DFT results

We ran PBEsol on an In atom occupying a C lattice site (In$_\text{C}$) in 4H-SiC [P6$_3$mc] (hexagonal C position in the 4H lattice, charge q = +1, 2 unpaired e⁻) (remark: its small supercell probably lowers the symmetry; from a small supercell, whose images affect the defect strongly) and found that its d(In–Si) to the closest Si atom is 2.29 Å and its 2nd to 4th shortest In–Si interatomic distance is 2.34 Å.